Formula & Case & Method & Remark & Initial-state Ga 1s core-level binding energy shift relative to the Ga average in the defect-free film [eV] & Initial-state contribution to the Ga 1s binding energy shift, referenced to the same atom with no defect present [eV] \\
\hline
indium gallium oxide (amorphous, 3 In per 1 Ga) & Ga atom (bonded to 4 O; 3.99 Å from the defect) at an O vacancy (charge 0; the missing O was bonded to 2 In and 2 Ga; nearest metals Ga at 1.7 Å, In at 2.3 Å, Ga at 2.4 Å, In at 2.5 Å and Ga at 3.5 Å) & DFT (r2SCAN) & not checked against measurements; a learned potential made the glass; the structure isn't a minimum in HSE06; it may ionize in a larger cell; with the core hole its sign may differ & -0.34 & -0.04 \\
non-crystalline InGaZnO4 & Ga atom (bonded to 4 O; 2.41 Å from the defect) at an O vacancy holding one H (charge -1; as H on metal; the missing O was bonded to 1 In, 1 Ga and 1 Zn; nearest metals Ga at 1.7 Å, Zn at 1.7 Å, In at 2.4 Å, Ga at 2.6 Å and In at 2.9 Å) & DFT (r2SCAN) & not checked against measurements; a learned potential made the glass; it may ionize in a larger cell; metals trap two of the electrons, and in HSE06 such forms are almost never as stable as charge +1; without the cell's charged background, about 0.2 eV higher per unit of positive charge; with the core hole its sign may differ & -0.07 & -0.15 \\
gallium zinc oxide (amorphous, 5 Ga per 1 Zn) & Ga atom (bonded to 4 O; 3.43 Å from the defect) at an O vacancy holding one H (charge -1; as H on metal; the missing O was bonded to 2 Ga and 1 Zn; nearest metals Ga at 1.6 Å, Ga at 1.6 Å, Zn at 2.3 Å, Ga at 2.9 Å and Ga at 3.1 Å) & DFT (r2SCAN) & not checked against measurements; a learned potential made the glass; metals trap two of the electrons; without the cell's charged background, about 0.2 eV higher per unit of positive charge; with the core hole its sign may differ & -0.29 & -0.01 \\
amorphous In-Ga-Zn oxide (In:Ga:Zn = 1:3:2) & Ga atom (bonded to 5 O; 3.72 Å from the defect) at an O vacancy (charge +2; the missing O was bonded to 1 In, 1 Ga and 2 Zn; nearest metals Ga at 1.9 Å, Zn at 2.3 Å, Zn at 2.3 Å, In at 2.8 Å and Zn at 3.4 Å) & DFT (r2SCAN) & not checked against measurements; a learned potential made the glass; without the cell's charged background, about 0.2 eV higher per unit of positive charge; with the core hole its sign may differ & 0.09 & -0.09 \\
amorphous 2:1:2 indium-gallium-zinc oxide & Ga atom (bonded to 4 O; 3.16 Å from the defect) at two interstitial H from a split H2 (charge 0; as one H on metal and a hydroxyl; the metals nearest to either H are Zn at 1.6 Å, In at 2.7 Å, In at 2.8 Å, Zn at 2.8 Å and In at 3.1 Å) & DFT (r2SCAN) & not checked against measurements; a learned potential made the glass; with the core hole its sign may differ & 0.04 & 0.05 \\
amorphous In-Ga-Zn oxide (In:Ga:Zn = 4:1:1) & Ga atom (bonded to 5 O; 3.99 Å from the defect) at an O vacancy holding one H (charge +1; as H on metal; the missing O was bonded to 3 In; nearest metals In at 2.1 Å, In at 2.2 Å, In at 2.9 Å, In at 3.7 Å and In at 3.7 Å) & DFT (r2SCAN) & not checked against measurements; a learned potential made the glass; without the cell's charged background, about 0.2 eV higher per unit of positive charge; with the core hole its sign may differ & 0.01 & 0.02 \\
indium gallium oxide (amorphous, 1 In per 2 Ga) & Ga atom (bonded to 4 O; 2.35 Å from the defect) at an O vacancy holding two H (charge +2; as one H on metal and a hydroxyl; the missing O was bonded to 2 In and 1 Ga; nearest metals Ga at 1.9 Å, In at 2.3 Å, In at 2.4 Å, In at 3.4 Å and Ga at 3.5 Å) & DFT (r2SCAN) & not checked against measurements; a learned potential made the glass; includes a lasting rearrangement of the glass; without the cell's charged background, about 0.2 eV higher per unit of positive charge; with the core hole its sign may differ & 0.14 & 0.24 \\
amorphous 3:2:1 indium-gallium-zinc oxide & Ga atom (bonded to 4 O; 3.48 Å from the defect) at an O vacancy holding one H (charge -1; as H on metal; the missing O was bonded to 4 In; nearest metals In at 1.9 Å, In at 2.1 Å, In at 2.4 Å, In at 2.9 Å and Ga at 3.5 Å) & DFT (r2SCAN) & not checked against measurements; a learned potential made the glass; it may ionize in a larger cell; metals trap two of the electrons, and in HSE06 such forms are almost never as stable as charge +1; without the cell's charged background, about 0.2 eV higher per unit of positive charge; with the core hole its sign may differ & -0.11 & -0.26 \\
indium gallium oxide (amorphous, 1 In per 5 Ga) & Ga atom (bonded to 5 O; 3.93 Å from the defect) at an O vacancy holding one H (charge -1; as H on metal; the missing O was bonded to 4 Ga; nearest metals Ga at 1.4 Å, Ga at 1.8 Å, Ga at 2.3 Å, Ga at 2.5 Å and Ga at 3.3 Å) & DFT (r2SCAN) & not checked against measurements; a learned potential made the glass; it may ionize in a larger cell; metals trap two of the electrons, and in HSE06 such forms are almost never as stable as charge +1; without the cell's charged background, about 0.2 eV higher per unit of positive charge; with the core hole its sign may differ & -0.10 & -0.07 \\
gallium zinc oxide (amorphous, 1 Ga per 1 Zn) & Ga atom (bonded to 4 O; 3.86 Å from the defect) at an O vacancy holding one H (charge +1; as H on metal; the missing O was bonded to 2 Ga and 2 Zn; nearest metals Ga at 1.8 Å, Ga at 2.1 Å, Zn at 2.4 Å, Zn at 2.4 Å and Zn at 3.5 Å) & DFT (r2SCAN) & not checked against measurements; a learned potential made the glass; without the cell's charged background, about 0.2 eV higher per unit of positive charge; with the core hole its sign may differ & 0.10 & 0.14 \\
amorphous 1:1:4 indium-gallium-zinc oxide & Ga atom (with a share of the trapped electrons; neighbours O at 1.89, 1.91 and 1.94 Å; nearest metal Zn at 2.56 Å; 1.51 Å from the defect) at an O vacancy with one H 2.1 Å away (charge -1; as H on metal; the missing O was bonded to 1 Ga and 2 Zn; the metals nearest to the vacant site are Ga at 1.5 Å, Zn at 1.6 Å, Zn at 1.9 Å, Ga at 3.3 Å and Zn at 3.4 Å) & DFT (r2SCAN) & not checked against measurements; a learned potential made the glass; it may ionize in a larger cell; metals trap two of the electrons, and in HSE06 such forms are almost never as stable as charge +1; without the cell's charged background, about 0.2 eV higher per unit of positive charge; with the core hole its sign may differ & 0.26 & 0.19 \\
amorphous 5:1:3 indium-gallium-zinc oxide & Ga atom (bonded to 4 O; 2.89 Å from the defect) at an O vacancy with one H 2.4 Å away (charge -1; as H on metal; the missing O was bonded to 2 In, 1 Ga and 1 Zn; the metals nearest to the vacant site are In at 1.5 Å, In at 1.8 Å, Zn at 2.6 Å, Ga at 2.9 Å and Zn at 3.7 Å) & DFT (r2SCAN) & not checked against measurements; a learned potential made the glass; it may ionize in a larger cell; metals trap two of the electrons, and in HSE06 such forms are almost never as stable as charge +1; without the cell's charged background, about 0.2 eV higher per unit of positive charge; with the core hole its sign may differ & 0.10 & 0.00 \\
amorphous Ga-Zn oxide (Ga:Zn = 2:1) & Ga atom (with a share of the trapped electrons; neighbours O at 1.90, 1.92 and 1.94 Å; nearest metal Zn at 2.35 Å; 1.39 Å from the defect) at an O vacancy with one H 4.1 Å away (charge -1; as H on metal; the missing O was bonded to 2 Ga and 1 Zn; the metals nearest to the vacant site are Zn at 1.3 Å, Ga at 1.4 Å, Ga at 2.5 Å, Ga at 3.3 Å and Ga at 3.7 Å) & DFT (r2SCAN) & not checked against measurements; a learned potential made the glass; metals trap two of the electrons; includes a lasting rearrangement of the glass; without the cell's charged background, about 0.2 eV higher per unit of positive charge; with the core hole its sign may differ & -0.62 & -0.58 \\
amorphous 1:1:2 indium-gallium-zinc oxide & Ga atom (bonded to 4 O; to 5 O without the defect; 2.81 Å from the defect) at interstitial H (charge -1; as a hydroxyl; nearest metals Zn at 2.5 Å, Ga at 2.5 Å, Zn at 2.6 Å, Ga at 2.7 Å and Zn at 2.8 Å) & DFT (r2SCAN) & not checked against measurements; a learned potential made the glass; metals trap two of the electrons, and in HSE06 such forms are almost never as stable as charge +1; includes a lasting rearrangement of the glass; without the cell's charged background, about 0.2 eV higher per unit of positive charge; with the core hole its sign may differ & 0.47 & 0.20 \\
amorphous In-Ga-Zn oxide (In:Ga:Zn = 2:3:1) & Ga atom (bonded to 5 O; 3.75 Å from the defect) at an O vacancy (charge 0; the missing O was bonded to 2 In, 1 Ga and 1 Zn; nearest metals Zn at 1.4 Å, In at 1.8 Å, In at 2.3 Å, Ga at 2.7 Å and Ga at 3.8 Å) & DFT (r2SCAN) & not checked against measurements; a learned potential made the glass; with the core hole its sign may differ & -0.06 & -0.23 \\
amorphous 1:4:1 indium-gallium-zinc oxide & Ga atom (bonded to 5 O; to 4 O without the defect; 3.90 Å from the defect) at an O vacancy holding two H (charge +2; as one H on metal and a hydroxyl; the missing O was bonded to 1 In, 1 Ga and 1 Zn; nearest metals Ga at 2.0 Å, In at 2.2 Å, Zn at 2.2 Å, Ga at 3.2 Å and Ga at 3.8 Å) & DFT (r2SCAN) & not checked against measurements; a learned potential made the glass; without the cell's charged background, about 0.2 eV higher per unit of positive charge; with the core hole its sign may differ & 0.56 & 0.32 \\